First-principles data

## CH₃C(CH₃)O* dissociation to CH₃C(CH₂)O* + H* at the (0001) surface of ruthenium
optB88-vdW//rev-vdW-DF2 results
remark: not checked against measurements
reaction energy (each species adsorbed separately): -0.49 eV